binary-encounter-Bethe (BEB) theory on G0W0 levels//ωB97X-D3(BJ) gives gaseous RuI2(CO)2 (name: dicarbonyldiiodoruthenium) (remark: not checked against measurements) a maximum total ionisation cross section by electron impact of 22.0 Å² and a position of the maximum in the electron ionisation cross-section of 66 eV.
binary-encounter-Bethe (BEB) theory on G0W0 levels//ωB97X-D3(BJ) predicts that gaseous OAc (name: the neutral radical of the acetato ligand) (remark: this method missed its lab check) has a maximum total ionisation cross section by electron impact of 7.47 Å².